Computed values

Crystal; Case; Functional; Remark; Quadrupole interaction constant C_Q of the ⁷¹Ga nucleus [MHz]; EFG asymmetry parameter η
non-crystalline Ga-Zn oxide of metal composition Ga:Zn = 2:1; "Ga atom (bonded to 4 O; 2.96 Å from the defect) at interstitial H (charge -1; as a hydroxyl; nearest metals Ga at 2.4 Å, Zn at 2.7 Å, Ga at 2.8 Å, Ga at 3.0 Å and Ga at 3.0 Å)"; DFT-r2SCAN; "such values missed their lab check; a learned potential made the glass; metals trap two of the electrons"; 11.0; 0.88